According to ωB97M-V/SMD//B3LYP-D4, the Si-N bond-breaking reaction in wet etching of silicon nitride (modeled as a Si(NH2)3-NH2 cluster) by aqueous HF2⁻ with NH4⁺ (3 further explicit waters, etchant at 1 mol/L, its parts already together, associative path) (remark: this method missed its lab check) has an electronic energy of the third intermediate (an adduct) with respect to the isolated reactants of -109.5 kJ mol⁻¹.
According to ωB97M-V/SMD//B3LYP-D4, aqueous-phase scission of the silicon–oxygen bond in Si(OSiH3)F2-OSiH3 (a molecular model for SiO2) by the HF2⁻ ion (2 further explicit waters, etchant at 1 mol/L, associative path) (remark: this method missed its lab check) has an electronic energy of the third intermediate (an adduct) with respect to the isolated reactants of -87.0 kJ mol⁻¹, an electronic energy of TS4 (Si–O bond cleavage) relative to the separated reactants of -71.0 kJ mol⁻¹ and an electronic energy of the post-reaction complex with respect to the separated reactants of -82.8 kJ mol⁻¹.
According to ωB97M-V/SMD//B3LYP-D4, Si–N bond cleavage in Si(NHSiH3)2F-NHSiH3 (silicon nitride cluster model) via acid hydrolysis with aqueous H3O⁺ (3 further explicit waters, etchant at 1 mol/L, associative path) (remark: this method missed its lab check) has an electronic energy of the third intermediate (an adduct) with respect to the isolated reactants of -59.0 kJ mol⁻¹.
According to ωB97M-V/SMD//B3LYP-D4, aqueous-phase scission of the vanadium–oxygen bond in VO(OH)2-OVO(OH)2 (a molecular model for V2O5) by the HF2⁻ ion (3 further explicit waters, etchant at 1 mol/L, a path on which the metal first binds the new group) (remark: this method missed its lab check; includes the metal's uptake of water; the metal may hold too few waters; forms with a further bridge, which can be much lower, were left out) has a relative electronic energy of the third intermediate, uncleaved bond and a newly bound group other than H2O on the metal, referenced to the infinitely separated reactants of -71.5 kJ mol⁻¹ and an electronic energy of TS4 (V–O bond cleavage) relative to the separated reactants of -73.8 kJ mol⁻¹.
At the ωB97M-V/SMD//B3LYP-D4 level, the aqueous cleavage of the Ge-O bond of Ge(OH)F2-OSiH3 (a cluster model of SiGe's oxide) by HF2⁻ (3 further explicit waters, etchant at 1 mol/L, associative path) (remark: this method missed its lab check) shows an electronic energy of the third intermediate (an adduct) with respect to the isolated reactants of -125.5 kJ mol⁻¹, an electronic energy of TS4 (Ge–O bond cleavage) relative to the separated reactants of -95.3 kJ mol⁻¹ and an electronic energy of the post-reaction complex with respect to the separated reactants of -132.2 kJ mol⁻¹.
At the ωB97M-V/SMD//B3LYP-D4 level, the aqueous-phase H3PO4 attack that cleaves the Ga–O bond of the Ga-silicate model cluster Ga(OH)2(H2O)-OSi(OH)3 (3 further explicit waters, etchant at 1 mol/L, a path on which the metal first binds the new group) (remark: this method missed its lab check; includes the metal's uptake of water; the metal may hold too few waters; forms with a further bridge, which can be much lower, were left out) shows a relative electronic energy of the third intermediate, uncleaved bond and a newly bound group other than H2O on the metal, referenced to the infinitely separated reactants of -112.6 kJ mol⁻¹, an electronic energy of TS4 (Ga–O bond cleavage) relative to the separated reactants of -94.2 kJ mol⁻¹ and an electronic energy of the post-reaction complex with respect to the separated reactants of -107.1 kJ mol⁻¹.